DFT results

Calculations on SnCoTi4 (P4/mcc, #124) with HSE06 hybrid DFT yield a density of states within about 0.4 eV of the Fermi level of 0.853 states/eV per atom.
With SG4, we obtain for the (001) face of MgLiCl2Br (P2_1/m, #11) (film thickness 9.0 Å) an ionization potential of 7.66 eV.
With DFT (PBEsol), we obtain for the (001) surface of SnGeO4 (C2/m) (14.8 Å film) a surface energy of 0.56 J/m².
With HSEsol, we obtain for the (10-11) face of Co6NbTa6 (R-3m, #166) (film thickness 4.2 Å) (remark: doubtful: it includes the strain energy of another functional's geometry) a surface energy of 2.81 J/m².
Calculations on Al2Mg2S5 (C2/m, #12) with rev-vdW-DF2 yield a hole mass (harmonic mean over directions) of 0.821 m_e.
Calculations on Li3TeF (Pm-3m, #221) with DFT-LDA yield a bulk modulus of 48 GPa.
Calculations on MnHf2Ba3O9 (P-3m1, #164) with HSE06 hybrid DFT yield a lattice constant a of 5.752 Å and a lattice constant c of 7.053 Å.
With rVV10, we obtain for a sheet of VSnSe4 (C2/m) (1 layer) a net magnetic moment of 0.18 μB per atom.